First-principles data

Compound  Symmetry  Case  Functional  Remark  Phonon thermal conductivity at 300 K with mean free paths limited to 20 nm by boundary scattering [W m⁻¹ K⁻¹]  Phonon thermal conductivity at 300 K with mean free paths limited to 100 nm by boundary scattering [W m⁻¹ K⁻¹]  Phonon thermal conductivity at 300 K with mean free paths limited to 1000 nm by boundary scattering [W m⁻¹ K⁻¹]
4H-SiC  P6$_{3}$mc  Mo dopant on a Si site, quasicubic Si position in the 4H lattice, charge q = +1, 1 unpaired e⁻, free-carrier scattering omitted, defects at 1E20/cm3, directional avg.  HSE06 (partly with r2SCAN force constants) + T-matrix and Boltzmann transport  the same calculation in r2SCAN missed its lab check on dopants that give free carriers; the defect's scattering is probably a little low; leaves out scattering by the defect's spin or reorientation; rough, as its electronic state depends on the k-points; the force constants are rough  24.9  50.3  79.7